Simulation summary

LuBaO<sub>6</sub>Br [P312], pressurized to 6 GPa by r2SCAN → average volume per atom 15 A^3/atom
TiNbGe [P-62m] by PBEsol → average volume per atom 16 A^3/atom
SnGeO2 [P4/nmm], -1% uniaxial strain along [100] by rev-vdW-DF2 → average volume per atom 17 A^3/atom
RhAgF<sub>4</sub> [Cmmm] by r2SCAN+D3(BJ) → average volume per atom 15 A^3/atom